When PtV₅ in C2/m, monoclinic is calculated with DFT-r2SCAN, the average first-shell bond length around the V site is 2.742 Å.